First-principles data

(100)-oriented BaSrW2O8 surface (I-4m2), 3.9 Å thick layer / r2SCAN / calculated Eg: 5.3 eV
KZnSb (P63/mmc) / PBEsol / calculated Eg: 0.6 eV
HgSnBi2, (11-20) film, about 9 Å thick ({110} on the underlying cubic axes), with Mg for the outermost Hg / HSE06 / calculated Eg: 0.0 eV
(100)-oriented ordered PbS0.4Se0.6 surface (Immm), 8.5 Å thick layer / PBEsol / calculated Eg: 1.0 eV
GeBi2Se4 (R-3m) / r²SCAN+rVV10 / calculated Eg: 0.7 eV
(11-20)-oriented Ga2Al2NP3 surface (R3m), 3.7 Å thick layer / HSE06 / calculated Eg: 3.1 eV
CsPbAs (R3m), (010) surface, 19.6 Å film / HSE06 / calculated Eg: 0.7 eV
(100)-oriented GaAl4AsSb4 surface (Imm2), 6.4 Å thick layer / HSEsol / calculated Eg: 0.6 eV
W2RuSe4 (P-1), (100) surface, 13.1 Å film / GW (G₀W₀@r²SCAN) / calculated Eg: 1.5 eV
(001)-oriented Y4CoPd surface (C2/c), 5.1 Å thick layer / HSE06 / calculated Eg: 0.0 eV
(010)-oriented Zr2Ru3PdSi3 surface (Amm2), 10.9 Å thick layer / HSE12s / calculated Eg: 0.0 eV
BaSr3Pd4Te4 (C2) / HSE06 / calculated Eg: 0.8 eV
SrTe3 (P-421m) / B3LYP / calculated Eg: 1.7 eV
MnCu2Zn6 (C2/m) / PBEsol+DMFT (remark: not the ground state) / calculated Eg: 0.0 eV
(100)-oriented MgH2OCl2 surface (Pnma), 8.8 Å thick layer / N12-SX / calculated Eg: 6.2 eV
WCuAl (P3112), (0001) surface, 6.4 Å film / r²SCAN+SOC / calculated Eg: 0.0 eV
(100)-oriented Y4Al2O surface (I4/mmm), 6.8 Å thick layer / r2SCAN / calculated Eg: 0.0 eV
Si3CN4 (Pm) / HSE06 / calculated Eg: 1.9 eV
ScAgTe2O8 (Cmmm), (010) surface, 10.7 Å film / HSE06 / calculated Eg: 1.1 eV
Rh5CuAl6 (Immm), (001) surface, 12.8 Å film / PBEsol / calculated Eg: 0.0 eV
(110)-oriented pyrite palladium pernitride surface, 5.1 Å thick layer / HLE17 / calculated Eg: 0.0 eV
(100)-oriented sodium chromate surface (I-42m), 13.8 Å thick layer / HSE12s / calculated Eg: 4.5 eV
V2CAs2 (R-3m) / HSE06+D3(BJ) / calculated Eg: 0.0 eV
Ba2Ag2AsSb (P-6m2) / HSE06 / calculated Eg: 0.4 eV